Computed values

We ran r2SCAN+rVV10 on a Pm-3m trinickel silicide (111)/P6_3/mmc boron nitride (0001) junction (remark: this method failed a lab check: work of separation) and found that its ideal work of separation is 0.638 J/m^2. We ran r2SCAN+rVV10 with HSE06 band edges on a film of iridium(001) on wurtzite-type beryllium oxide (11−20) and found that its φ_Bn is 5.60 eV. We ran r2SCAN+rVV10 on a R-3m antimony(01-15)/Pm-3m barium zirconate (100) junction (remark: this method failed a lab check: work of separation) and found that its ideal work of separation is 0.406 J/m^2. When V2SiO4 (space group Fd-3m) is calculated with DFT-r2SCAN, the density is 4.66 g/cm³, the energy above the convex hull of competing phases is -13 meV atom⁻¹ and the cohesion energy is 6.25 eV/atom. When a P-3m1 palladium ditelluride (0001)/P4_2/mnm tin dioxide (110) Schottky contact is calculated with r2SCAN+rVV10 with HSE06 band edges (remark: this method failed a lab check: a barrier's change between two metals on one substrate), the φ_Bn is -0.281 eV and the φ_Bp is 3.13 eV. When a Fm-3m lithium bromide (100)/Cmc2_1 HfGeTe4(010) junction is calculated with r2SCAN+rVV10, the ideal work of separation is 0.197 J/m^2, the shortest interatomic distance across the interface is 2.95 Å and the interface dipole (ID) is 0.304 eV. When a Cmcm yttrium monosilicide (001)/Fm-3m magnesium oxide (100) junction is calculated with r2SCAN+rVV10 (remark: this method failed a lab check: work of separation), the ideal work of separation is 0.659 J/m^2. When the BiLuO3/lanthanum yttrium oxide interface (substrate: LaYO3(001)) is calculated with a dielectric-dependent hybrid + SOC (remark: this method failed a lab check: barrier for electrons), the electron barrier from BiLuO3 into LaYO3 is 2.47 eV. When F-43m ZnS(110) on Pnna SnWO4(010) is calculated with r2SCAN+rVV10, the ideal work of separation is 0.358 J/m^2, the shortest interatomic distance across the interface is 1.99 Å and the interface dipole (ID) is 1.36 eV. We ran r2SCAN+rVV10 on an I4_1/amd titanium dioxide (112)/Fm-3m mercuric fluoride (100) junction and found that its ideal work of separation is 2.04 J/m^2, its shortest interatomic distance across the interface is 1.91 Å and its interface dipole (ID) is -0.271 eV. We ran r2SCAN+rVV10 on Fm-3m CaO(100) on R-3m CdCN2(01-12) and found that its ideal work of separation is 0.975 J/m^2, its shortest interatomic distance across the interface is 2.35 Å and its interface dipole (ID) is -1.15 eV. We ran r2SCAN+rVV10 on a Fm-3m palladium(111)/Pnnm tetraindium triselenide (010) junction (remark: this method failed a lab check: work of separation) and found that its ideal work of separation is 1.69 J/m^2. We ran DFT-PBEsol on Al2 Ir1 Mg2 (space group P4/nmm, tetragonal) and found that its ΔE_f is -0.19 eV/atom. We ran dielectric-dependent PBE0 on an amorphous boron oxide gate dielectric on gallium nitride (remark: a learned potential made the glass) and found that its computed E_g,ins is 10.4 eV. When F-43m CdS(110) on F-43m TiNiSn(110) is calculated with r2SCAN+rVV10 with HSE06 band edges, the hole barrier from CdS into TiNiSn is -1.51 eV and the electron barrier from TiNiSn into CdS is 0.00337 eV. When a P-3m1 tantalum hemicarbide (10-10)/P6_3mc aluminum nitride (10-10) junction is calculated with r2SCAN+rVV10, the shortest interatomic distance across the interface is 2.00 Å and the interface dipole (ID) is 0.544 eV.